Calculated properties

[r2SCAN meta-GGA] Mo5SnV6 (Immm): absorption of a small sphere in water (400 to 700 nm) = 9.6 μm²/μm³, absorption of a small sphere in water (700 to 1350 nm) = 3.1 μm²/μm³
[r2SCAN+rVV10] Pt2Te3 (R-3m) (remark: metallic, and in good metals electrons carry most of the heat): electronic thermal conductivity by Wiedemann Franz at 300 K (r2SCAN) = 27 W/(m K), bulk over shear modulus = 1.75, longitudinal sound speed = 3.24 km/s, transverse sound speed = 1.84 km/s, mean sound speed = 2.05 km/s, Debye temperature = 211 K, minimum lattice thermal conductivity = 0.46 W/(m K)
[r2SCAN meta-GGA] Ca2CoNPd (P4/mmm) (remark: metallic, and in good metals electrons carry most of the heat): bulk over shear modulus = 1.86, longitudinal sound speed = 5.41 km/s, transverse sound speed = 3.03 km/s, mean sound speed = 3.37 km/s, Debye temperature = 385 K, minimum lattice thermal conductivity = 0.94 W/(m K)
[r2SCAN meta-GGA] Ga12IrSc4 (Im-3m): electrons per atom (filled shells, Sc 3d) = 2.0, band centre from the Fermi level (filled shells, Sc 3d) = -2.13 eV, electrons per atom (filled shells, Ir 5d) = 8.1, band centre from the Fermi level (filled shells, Ir 5d) = -3.16 eV, electrons per atom (filled shells, Ga 4s) = 1.1, band centre from the Fermi level (filled shells, Ga 4s) = -6.56 eV
[r2SCAN meta-GGA] CdCs2O4Sn (I-4): formation energy = -1.58 eV/atom
[r2SCAN meta-GGA] La3Pt8Zn (R3m): states at the Fermi level per eV per atom of its element (La 5d) = 0.35, states at the Fermi level per eV per atom of its element (La 4f) = 0.053, states at the Fermi level per eV per atom of its element (Pt 5d) = 0.29, states at the Fermi level per eV per atom of its element (Zn 3d) = 0.003
[r2SCAN meta-GGA] CaGaSi (P63/mmc): wavelength (dip in reflectance) = 740 nm, reflectance (dip in reflectance) = 31 %
[r2SCAN meta-GGA] AlCaSr (Pnma): plasma frequency = 1.76 eV, rms Fermi velocity = 2.42 ×10⁵ m/s, resistivity times mean free path = 42.2 ×10⁻¹⁶ Ω m², lowest plasma frequency = 0.80 eV, highest plasma frequency = 2.58 eV, resistivity times mean free path along best axis = 19.9 ×10⁻¹⁶ Ω m²
[r2SCAN meta-GGA] Ba2Cu3LiSb4 (P-4m2): colour CIELAB (L*) = 64, colour CIELAB (a*) = 1, colour CIELAB (b*) = -9, colour CIELAB (C*) = 10
[r2SCAN meta-GGA] Au7Ga (Fm-3m): formation energy = -0.02 eV/atom
[r2SCAN meta-GGA] Cr3S8TlV2 (Cm): band centre from the valence band top (filled shells, V 3d) = -2.18 eV, electrons per atom (filled shells, S 3p) = 4.7, band centre from the valence band top (filled shells, S 3p) = -3.48 eV
[r2SCAN+rVV10] BS (P-3m1): quadrupole coupling size (S) = 19.5 MHz, highest NQR line (S) = 9.75 MHz